First-principles data

## germanium (space group Fd-3m) substitutionally doped with zinc to 3.4×10²⁰ atoms/cm³ (0.781 atomic percent), ordered neutral dopants, r2SCAN lattice parameters of the pristine host, site symmetry -43m
r²SCAN results
remark: not checked against measurements
average first-shell distance around zinc: 2.393 Å
magnitude of the Zn off-centring from the lattice site: 0.00 Å
average first-shell distance around the replaced atom in the undoped lattice: 2.458 Å